Calculations on antipolar orthorhombic (Pbca) HfO2 with Y on 6.25% of the cation sites and compensating vacancies on 1.56% of the O sites (clamped to the polar phase's (111) plane at 0% biaxial strain, in its own lowest orientation, one quasi-random Hf30Y2O63 cell) with r2SCAN+rVV10 yield an average Bader charge of Y of 2.25 e, an average Bader charge of Hf of 2.73 e and an average Bader charge of O of -1.37 e.
With r2SCAN+rVV10, we obtain for HfO2:(Y,V) in the polar Pca2₁ phase, on 6.25% and 6.25% of cation sites respectively (zero external stress, random alloy modelled by one Hf28Y2V2O64 SQS) an average Bader charge of Y of 2.25 e, an average Bader charge of Hf of 2.73 e, an average Bader charge of V of 2.36 e and an average Bader charge of O of -1.34 e.